Y3In5 (space group Cmcm), (001) surface, ending in In over 2 Y and, on the other side, ending in YIn3 over In
functional: r²SCAN
averaged surface energy E_surf: 1.03 J/m2
mean tensile surface stress τ (in-plane average): 1.2 N/m

Cu2InAlS4 (space group I-4, tetragonal), H interstitial defect (H_i)
functional: r2SCAN with HSE06 band edges
E(+1/-1) - E_VBM: 1.32 eV
E_CBM - E(+1/-1): 0.75 eV

Ag3TaS4 (space group P-43m, cubic), missing Ag atom (VAg), at the chemical potential limit most favorable to the defect
functional: r2SCAN+rVV10 with HSE06 band edges
defect formation energy at mid-gap: 0.15 eV

YMgAlSe4 (space group Imma, orthorhombic), Si incorporated on the Al sublattice (SiAl)
functional: r2SCAN+rVV10 with HSE06 band edges
E(+1/0) - E_VBM: 1.37 eV
E_CBM - E(+1/0): 0.02 eV

zinc-blende ZnSe (space group F-43m, cubic), Mo incorporated on the Zn sublattice (MoZn)
functional: r2SCAN with HSE06 band edges
number of singly occupied orbitals in the +2 charge state: 2
number of singly occupied orbitals in the +1 charge state: 3

(001) CuAg5 surface (space group P4/mmm, tetragonal), outermost layer Ag, subsurface Ag, Ag and Cu and, on the other side, outermost layer Ag, subsurface Ag and Cu
functional: r²SCAN
averaged surface energy E_surf: 1.01 J/m2
mean tensile surface stress τ (in-plane average): 1.2 N/m

(101) CuRu2O6 surface (space group P42/mnm, tetragonal), outermost layer O, subsurface RuO
functional: r²SCAN
outward relaxation of surface O atoms relative to the slab center: 1.16 Å

(321) La2NbO5 surface (space group I4/m, tetragonal), outermost layer O, subsurface O and LaNbO
functional: r²SCAN
outward relaxation of surface O atoms relative to the slab center: -0.27 Å

(110) LaMg11Ag surface (space group C2/m, monoclinic), outermost layer Mg, subsurface Mg and Mg3Ag
functional: r²SCAN
workfunction: 3.6 eV

CuScHfS4 (space group Imma, orthorhombic), Al incorporated on the Hf sublattice (AlHf)
functional: r2SCAN with HSE06 band edges
E(0/-1) - E_VBM: 0.01 eV
E_CBM - E(0/-1): 0.89 eV

alpha-quartz silica (space group P3221, trigonal), C–O defect pair (C_Si–O_i)
functional: HSE06
remark: C_Si–O_i(-2) is lower with its parts further apart; some electrons of C_Si(-2) may be the host's own; the host may rearrange around C_Si(-2)
binding energy for n-type limit, E_F = E_c (> 0 is attractive): -0.09 eV

(101) CsAl(NH2)4 surface (space group P4/n, tetragonal), outermost layer H (out of 3 H), subsurface 2 H (out of NH2), N, N (out of NH2), 2 H (out of 3 H) and H, from the bulk band edges
functional: HSE06
conduction band minimum below the vacuum level: 0.3 eV

(110) K2PdAs2 surface (space group Cmcm, orthorhombic), outermost layer K, subsurface As
functional: r2SCAN+rVV10
surface energy σ: 0.4 J/m2

(101) Sc2MoO6 surface (space group P42/mnm, tetragonal), outermost layer ScO, subsurface O
functional: r²SCAN
theoretical E_gap at the surface: 2.13 eV

Cd4TeSe2S (space group I-42m, tetragonal), Eu incorporated on the Cd sublattice (EuCd)
functional: r2SCAN+rVV10 with HSE06 band edges
number of singly occupied orbitals in the +1 charge state: 6
number of singly occupied orbitals in the 0 charge state: 7

wolframite-type scandium tantalate, Cl incorporated on the O sublattice (ClO), Wyckoff site 4g, x = 0.24, y = 0.12, z = 0.59
functional: r2SCAN with HSE06 band edges
remark: further charges may be stable
E(+1/0) - E_VBM: 4.63 eV
E_CBM - E(+1/0): 1.18 eV